Simulation summary

| compound | symmetry | system | method | orientationally averaged κph at room temperature from the BTE with MLIP force constants [W/mK] | phonon thermal conductivity in the direction of highest conductivity at room temperature from Boltzmann transport calculations with an ML potential [W/mK] | lowest directional lattice thermal conductivity at room temperature from the Boltzmann transport equation with a machine-learning interatomic potential [W/mK] | lattice thermal conductivity anisotropy ratio κ_max/κ_min at room temperature (BTE, machine-learned potential) | average isotopically pure lattice thermal conductivity at room temperature (BTE, machine-learning potential) [W/mK] | average phonon broadening relative to mode frequency at room temperature from the BTE with a machine-learning force field [%] |
|---|---|---|---|---|---|---|---|---|---|
| TlBO3 | No. 167 | temperature: 300 | Boltzmann equation in PET-MAD, on a structure that the potential relaxed and DFT didn't | 6.21 | 6.49 | 6.06 | 1.07 | 6.24 | 2.0 |